First-principles data

a parallel bilayer of MgCl2 on H-MoTe2 in AbA BcA stacking, sites lettered from the bottom, anions in capitals, strained to a common lattice; rev-vdW-DF2 (remark: not checked against measurements); electrostatic potential step (vacuum above minus below) 178.3 mV; interlayer shear mode of rigid layers 16.8 cm-1; interlayer breathing mode of rigid layers 34.5 cm-1
single-layer H-MoTe$_{2}$ capped with an antiparallel SnS$_{2}$ monolayer in the AbA BaC arrangement, stacking order: bottom → top, anions: uppercase, in-plane lattices: strained to match; HSE06-D3(BJ) on r²SCAN+rVV10 geometries (remark: not checked against measurements); electrostatic potential step (vacuum above minus below) -71.6 mV
bilayer of WSSe (S-W-Se from the bottom) on MoSe2 in AbA AbA stacking, stacking order: bottom → top, anions: uppercase, in-plane lattices: strained to match; optB86b-vdW (remark: not checked against measurements); electrostatic potential step (vacuum above minus below) 682.3 mV
a parallel bilayer of PtS2 on H-MoTe2 in AbA BcA stacking, sites lettered from the bottom, anions in capitals, strained to a common lattice; optB86b-vdW (remark: not checked against measurements); electrostatic potential step (vacuum above minus below) -470.0 mV; interlayer shear mode of rigid layers 21.4 cm-1; interlayer breathing mode of rigid layers 27.9 cm-1
vdW heterobilayer with MoSe$_{2}$ as the bottom layer and H-MoSTe as the top layer (Te-Mo-S, Te at the interface) in AbA CbC registry, stacking order: bottom → top, anions: uppercase, in-plane lattices: strained to match; HSE06-D3(BJ) on r²SCAN+rVV10 geometries (remark: not checked against measurements); electrostatic potential step (vacuum above minus below) -1477.8 mV
2L MoS$_{2}$ (3R, AbA/BcB), -4% in-plane biaxial strain, sites labeled bottom to top, uppercase for anions and lowercase for cations; HSE06-D3(BJ) on r²SCAN+rVV10 geometries (remark: not checked against measurements); electrostatic potential step (vacuum above minus below) -37.7 mV
HfS$_{2}$ on GaS (antiparallel heterobilayer, AbbA CbA stacking), stacking order: bottom → top, anions: uppercase, in-plane lattices: strained to match; rev-vdW-DF2 (remark: not checked against measurements); electrostatic potential step (vacuum above minus below) -28.5 mV; interlayer shear mode of rigid layers 17.5 cm-1; interlayer breathing mode of rigid layers 31.5 cm-1
bilayer of WSSe (Se-W-S from the bottom) on MoSSe (S-Mo-Se from the bottom) in AbA AcA stacking, stacking order: bottom → top, anions: uppercase, in-plane lattices: strained to match; optB86b-vdW (remark: not checked against measurements); electrostatic potential step (vacuum above minus below) 40.7 mV
anti-aligned HfSe$_{2}$ bilayer in the AbC AcB registry, P = 8 GPa along the layer normal, ABC notation starting at the bottom, uppercase for anion sites; rev-vdW-DF2 (remark: not checked against measurements); electrostatic potential step (vacuum above minus below) 94.9 mV; interlayer shear mode of rigid layers 25.0 cm-1; interlayer breathing mode of rigid layers 56.9 cm-1; mean electrostatic potential at the upper layer's atoms minus the lower's 71.0 mV
4-layer stack of BN in Ab Ca Ac Ca stacking, site order: bottom to top, uppercase = anion; HSE06-D3(BJ) on r²SCAN+rVV10 geometries (remark: not checked against measurements); electrostatic potential step (vacuum above minus below) -113.8 mV; out-of-plane 2D polarization (positive upward) -1.008 pC/m
parallel bilayer of SnSe2 on GaSe in AbbA AbC stacking, stacking order: bottom → top, anions: uppercase, in-plane lattices: strained to match; optB86b-vdW (remark: not checked against measurements); electrostatic potential step (vacuum above minus below) -81.0 mV
a parallel bilayer of CdI2-type CaCl2 on InSe midway between AbbA BcA and AbbA CaB stacking, sites lettered from the bottom, anions in capitals, strained to a common lattice; rev-vdW-DF2 (remark: not checked against measurements); electrostatic potential step (vacuum above minus below) 90.5 mV
a parallel bilayer of HfSe2 on GaSe in AbbA CaB stacking, sites lettered from the bottom, anions in capitals, strained to a common lattice; HSE06-D3(BJ) on r²SCAN+rVV10 geometries (remark: not checked against measurements); electrostatic potential step (vacuum above minus below) 40.7 mV
antiparallel bilayer of GaSe-type AlTe on InSe midway between AbbA BaaB and AbbA CbbC stacking, stacking order: bottom → top, anions: uppercase, in-plane lattices: strained to match; HSE06-D3(BJ) on r²SCAN+rVV10 geometries (remark: not checked against measurements); electrostatic potential step (vacuum above minus below) 79.9 mV
a stack of MoS2, MoS2 and WS2 (bottom to top) in AbA BcB AbA stacking, sites lettered from the bottom, anions in capitals, strained to a common lattice; HSE06-D3(BJ) on r²SCAN+rVV10 geometries (remark: not checked against measurements); electrostatic potential step (vacuum above minus below) 22.8 mV; out-of-plane 2D polarization (positive upward) 0.202 pC/m
bilayer H-MoTe$_{2}$ at 0° twist with the stacking sequence AbA BcB, site order: bottom to top, uppercase = anion; rev-vdW-DF2 in Quantum ESPRESSO on VASP's geometries (remark: not checked against measurements); electrostatic potential step (vacuum above minus below) -57.1 mV
2L MoSe$_{2}$ (3R, AbA/BcB), -2% in-plane biaxial strain, sites labeled bottom to top, uppercase for anions and lowercase for cations; rev-vdW-DF2 (remark: not checked against measurements); electrostatic potential step (vacuum above minus below) -46.6 mV; interlayer shear mode of rigid layers 17.3 cm-1; interlayer breathing mode of rigid layers 29.1 cm-1; splitting of the top two valence bands at K 51 meV; mean electrostatic potential at the upper layer's atoms minus the lower's -43.6 mV
bilayer of MoSSe (S-Mo-Se from the bottom) on MoSe2 midway between AbA BaB and AbA CbC stacking, stacking order: bottom → top, anions: uppercase, in-plane lattices: strained to match; HSE06-D3(BJ) on r²SCAN+rVV10 geometries (remark: not checked against measurements); electrostatic potential step (vacuum above minus below) 713.5 mV
bilayer of WSSe (S-W-Se from the bottom) midway between AbA BaB and AbA CbC stacking, site order: bottom to top, uppercase = anion; HSE06-D3(BJ) on r²SCAN+rVV10 geometries (remark: not checked against measurements); electrostatic potential step (vacuum above minus below) 1444.5 mV
WSe$_{2}$ (bottom)/H-MoSTe (top) bilayer with AbA BaB stacking and Te-Mo-S planes in ascending order, stacking order: bottom → top, anions: uppercase, in-plane lattices: strained to match; rev-vdW-DF2 (remark: not checked against measurements); electrostatic potential step (vacuum above minus below) -1373.2 mV; interlayer shear mode of rigid layers 18.4 cm-1; interlayer breathing mode of rigid layers 28.7 cm-1
parallel bilayer of CdI2-type ZnCl2 on H-MoTe2 in AbA AbC stacking, stacking order: bottom → top, anions: uppercase, in-plane lattices: strained to match; rev-vdW-DF2 (remark: not checked against measurements); electrostatic potential step (vacuum above minus below) 76.1 mV
3-layer WSe$_{2}$ with AbA BaB AbA stacking, site order: bottom to top, uppercase = anion; HSE06-D3(BJ) on r²SCAN+rVV10 geometries (remark: not checked against measurements); electrostatic potential step (vacuum above minus below) 0.0 mV; out-of-plane 2D polarization (positive upward) 0.000 pC/m
α-In$_{2}$Se$_{3}$ homobilayer in the AbBcA BaCcB configuration with both tetrahedrally coordinated sides at the outer surfaces, -2% in-plane biaxial strain, sites labeled bottom to top, uppercase for anions and lowercase for cations; optB86b-vdW (remark: not checked against measurements; a layer's own planes slip at some shifts, so it may keep its form only by symmetry); electrostatic potential step (vacuum above minus below) 26.0 mV; interlayer shear mode of rigid layers 12.2 cm-1; interlayer breathing mode of rigid layers 21.3 cm-1; mean electrostatic potential at the upper layer's atoms minus the lower's 26.6 mV